SOGGA11 gives Cu3Zn (C2/m) a mean density of states in a window of roughly ±0.4 eV centred on E_F of 0.276 states/eV per atom.
DFT-PBEsol gives InBa3O (R-3m) a mean density of states in a window of roughly ±0.4 eV centred on E_F of 0.775 states/eV per atom.
DFT-PBEsol gives a neutral Zn vacancy (next to 6 Hf, 1 In and 4 Zn) in Hf2Zn3In (Fmmm) (36-atom cell) a mean density of states in a window of roughly ±0.4 eV centred on E_F of 0.522 states/eV per atom.
vdW-DF2 predicts that VZr4C2N3 (Imm2) has a mean density of states in a window of roughly ±0.4 eV centred on E_F of 0.428 states/eV per atom.
SG4 predicts that zinc on the aluminum site in Al2Sc6CO (Fm-3m) (1/8 substitution) has a mean density of states in a window of roughly ±0.4 eV centred on E_F of 0.437 states/eV per atom.
DFT (LDA) predicts that AuCu3Pd (Cm) has a mean density of states in a window of roughly ±0.4 eV centred on E_F of 0.335 states/eV per atom.
SCAN+rVV10 gives gallium on the platinum site in PdPt2 (I4/mmm) (1/18 substitution) a mean density of states in a window of roughly ±0.4 eV centred on E_F of 1.276 states/eV per atom.
DFT (LDA) predicts that platinum on the ruthenium site in Al5RuSc (P4/mmm) (1/4 substitution) has a mean density of states in a window of roughly ±0.4 eV centred on E_F of 0.340 states/eV per atom.
HISS gives titanium on the palladium site in MnP-type palladium monosilicide (Pnma) (1/16 substitution) a mean density of states in a window of roughly ±0.4 eV centred on E_F of 0.242 states/eV per atom.
DFT-PBEsol gives a neutral aluminum-site vacancy in AlCu2Ni (Cm) (36 atoms per supercell) a mean density of states in a window of roughly ±0.4 eV centred on E_F of 0.553 states/eV per atom.
optPBE-vdW predicts that a neutral copper-site vacancy (site 2 of 4) in Sn8Cu7Au (P-3m1) (48 atoms per supercell) has a mean density of states in a window of roughly ±0.4 eV centred on E_F of 0.354 states/eV per atom.
DFT-r2SCAN gives Ge substituting for In in rock-salt InAs (Fm-3m) (1 in 16) a mean density of states in a window of roughly ±0.4 eV centred on E_F of 0.522 states/eV per atom.
r2SCAN+rVV10 predicts that neutral tantalum on the molybdenum site in MoTaS3Se (P-3m1) (36 atoms per supercell) has a mean density of states in a window of roughly ±0.4 eV centred on E_F of 0.402 states/eV per atom.
DFT-HSE06 gives neutral silicon on the molybdenum site in Ni2MoSi2 (P4/mbm) (30 atoms per supercell) a mean density of states in a window of roughly ±0.4 eV centred on E_F of 0.182 states/eV per atom.
HISS predicts that Y5Zn2Bi (I4/mcm) has a mean density of states in a window of roughly ±0.4 eV centred on E_F of 0.561 states/eV per atom.
mBEEF gives a neutral tungsten-site vacancy (site 1 of 2) in CrW2TaN4 (P1) (32 atoms per supercell) a mean density of states in a window of roughly ±0.4 eV centred on E_F of 0.309 states/eV per atom, a DOS spin polarization near E_F of -7.48 %, a total spin moment per cell of 0.568 μB and a maximum atom-resolved spin moment of 2.555 μB.
DFT-HSE06 predicts that arsenic on the antimony site in Sc3Sb2Te (C2/m) (1/10 substitution) has a mean density of states in a window of roughly ±0.4 eV centred on E_F of 0.314 states/eV per atom.
SCAN predicts that PdCo2 (I4/mmm) has a mean density of states in a window of roughly ±0.4 eV centred on E_F of 0.775 states/eV per atom, a DOS spin polarization near E_F of -63.62 % and a maximum atom-resolved spin moment of 1.953 μB.
DFT (LDA) gives aluminum on the zinc site in Zn2AuMg3 (P4/mmm) (1/8 substitution) a mean density of states in a window of roughly ±0.4 eV centred on E_F of 0.291 states/eV per atom.
HSE03 predicts that a neutral Ru vacancy in ScRuNiSi2 (I-4m2) (25-atom cell) has a mean density of states in a window of roughly ±0.4 eV centred on E_F of 0.359 states/eV per atom.
DFT-PBEsol gives In2PtPd (P4/mmm) a mean density of states in a window of roughly ±0.4 eV centred on E_F of 0.350 states/eV per atom, a Hill-averaged shear modulus G_H of 29.39 GPa, a Young's modulus E in the Hill approximation of 82.76 GPa, a mixing enthalpy with respect to Pm-3m PdIn and Pm-3m PtIn of -6.417 meV per atom, a Poisson's ratio (Voigt–Reuss–Hill average) of 0.408 and a longitudinal wave velocity of the polycrystalline aggregate of 3.844 km s⁻¹.
DFT-r2SCAN gives a neutral niobium-site vacancy in Mo5W2Nb (I4/mmm) (32 atoms per supercell) a mean density of states in a window of roughly ±0.4 eV centred on E_F of 0.573 states/eV per atom.
DFT-HSE06 predicts that neutral antimony on the arsenic site in YLaAsSb (R3m) (28 atoms per supercell) has a mean density of states in a window of roughly ±0.4 eV centred on E_F of 0.096 states/eV per atom.
HSEsol+SOC gives PdLaP (P6_3/mmc) (remark: doubtful) a mean density of states in a window of roughly ±0.4 eV centred on E_F of 0.210 states/eV per atom.
DFT (LDA) gives Al9Cu2Pt4 (P-1) a mean density of states in a window of roughly ±0.4 eV centred on E_F of 0.217 states/eV per atom.
DFT-PBEsol gives lithium on the gallium site (12-fold site) in Ga5IrZr (P4/mmm) (1/20 substitution) a mean density of states in a window of roughly ±0.4 eV centred on E_F of 0.359 states/eV per atom.
DFT (LDA) predicts that AuCo2Hf5 (I4/mcm) has a mean density of states in a window of roughly ±0.4 eV centred on E_F of 1.020 states/eV per atom.
DFT (LDA) predicts that VNbTi2Si4 (Pmmm) has a mean density of states in a window of roughly ±0.4 eV centred on E_F of 0.606 states/eV per atom.
DFT-HSE06 predicts that Sc2AsSb (C2/m) has a mean density of states in a window of roughly ±0.4 eV centred on E_F of 0.127 states/eV per atom.
DFT-PBEsol predicts that a neutral oxygen-site vacancy (site 1 of 8) in TiNb2HfO8 (Pm) (24 atoms per supercell) (remark: doubtful: the average over energy may be far from the value at the Fermi level itself, and can even change the other way) has a mean density of states in a window of roughly ±0.4 eV centred on E_F of 0.365 states/eV per atom.
DFT-PBEsol gives oxygen on the nitrogen site (site 4 of 6) in NbTa2Hf3N6 (P3m1) (1/24 substitution) a mean density of states in a window of roughly ±0.4 eV centred on E_F of 0.289 states/eV per atom.
DFT-HSE06 predicts that a neutral aluminum-site vacancy in AlMoWTi (F-43m) (32 atoms per supercell) has a mean density of states in a window of roughly ±0.4 eV centred on E_F of 0.525 states/eV per atom.